DFT results

Calculations on AgSe2 (Pnnm) with r2SCAN yield a reflectivity (450 nm) of 22 %, a reflectivity (550 nm) of 18 %, a reflectivity (633 nm) of 17 % and a reflectivity (650 nm) of 19 %. With HSE06, we obtain for monoclinic Y₆Te₃SeS₂ (C2/m) a calculated E_g of 0.0 eV. Calculations on monoclinic C₆H₁₀N₈S₂ (C2/c) with r2SCAN+rVV10 yield a ⟨q_Bader⟩(C) of 0.35 e, a ⟨q_Bader⟩(H) of 0.10 e, a ⟨q_Bader⟩(N) of -0.44 e and a ⟨q_Bader⟩(S) of 0.21 e. Calculations on YNbSn (P4/nmm) with r2SCAN yield an abs(m_spin) on Y (SOC) of 0.20 μ_B and a total spin magnetic moment with spin-orbit coupling of 0.61 μB per formula unit. Calculations on BiPuO4 (I41/amd) with r2SCAN yield an atomic volume of 13 Å³/atom. With r2SCAN+rVV10, we obtain for monoclinic Nb₂SiTe₄ (P2₁/c) an E_form of -0.6 eV atom⁻¹. Calculations on triclinic Sr₄Zr₄O₁₁ (P1) with r2SCAN yield an n-type DOS effective mass of 1.8 m_e, an effective density of states in the conduction band at room temperature of 6.2e+19 cm^-3, a spacing of the two lowest CBs of 0.07 eV, an effective mass of holes of 1.0 m_e, a density-of-states mass m_d* for holes of 3.3 m_e and a N_v at room temperature of 1.5e+20 cm^-3. Calculations on monoclinic Ag₂HgSnF₈ (P2/m) with r2SCAN + SOC yield a r2SCAN band gap with spin-orbit coupling of 1.12 eV. With r2SCAN, we obtain for tetragonal YCo₂RuC (P4/mmm) a mean atoms-in-molecules (AIM) basin volume for Y of 13.0 Å³, a mean atoms-in-molecules (AIM) basin volume for Co of 12.7 Å³, a mean atoms-in-molecules (AIM) basin volume for Ru of 16.9 Å³ and a mean atoms-in-molecules (AIM) basin volume for C of 8.9 Å³. Calculations on triclinic NaLi₂MnBr₆ (P1) with r2SCAN+U+rVV10 yield a spacing between the uppermost valence band and the next one of like spin of 0.18 eV and a separation of the valence-band edges of the two spin channels of 0.25 eV. With r2SCAN+U, we obtain for CdMn2(P2O7)2 (P-1) a convex hull distance ΔE_hull of 0.0 meV per atom and a D_calc of 3.80 g/cm3. Calculations on monoclinic La₂Fe₅B₄ (C2/m) with r2SCAN yield a calculated E_g of 0.0 eV. With r2SCAN, we obtain for monoclinic Zr₂RhIrAs₂ (Pm) a nearest-neighbour bond length d(Rh–As) of 2.62 Å, a nearest-neighbour bond length d(Zr–Rh) of 2.63 Å and a nearest-neighbour bond length d(Ir–As) of 2.64 Å. Calculations on monoclinic CuZnF₅ (P2₁/c) with r2SCAN yield a bulk-to-shear modulus ratio of 2.60, a longitudinal sound velocity of 4.28 km s⁻¹, a shear sound velocity of 2.16 km s⁻¹, an average elastic wave velocity v_m of 2.42 km s⁻¹, a Debye temp. of 319 K and an amorphous limit of the lattice thermal conductivity of 0.94 W/(m K). With r2SCAN, we obtain for cubic Ti₂ZnGa (Fm3̄m) an ε_2^inter(0.5 eV) of 21, an ε_2^inter(0.75 eV) of 21, an ε_2^inter(1 eV) of 24, an ε_2^inter(1.25 eV) of 27, an ε_2^inter(1.5 eV) of 30 and an ε_2^inter(2 eV) of 20. With r2SCAN+U, we obtain for Mn2Ta2O7 (C2/m) a second-order elastic constant C11 of 255 GPa, a second-order elastic constant C12 of 100 GPa, a second-order elastic constant C13 of 106 GPa, a second-order elastic constant C22 of 97.2 GPa, a second-order elastic constant C23 of 75.3 GPa and a second-order elastic constant C33 of 155 GPa.